* SiMe3F adsorbed on bare monoclinic HfO2(-111), coverage 0.76 per nm², intact: r2SCAN+rVV10 (remark: at best metastable, as a reacted form is lower in r2SCAN+rVV10) minimum F-Hf distance between adsorbate F and surface Hf 2.29 Å, largest adsorption-induced change in Si-F bond length 0.057 Å, largest adsorption-induced change in Si-C bond length -0.012 Å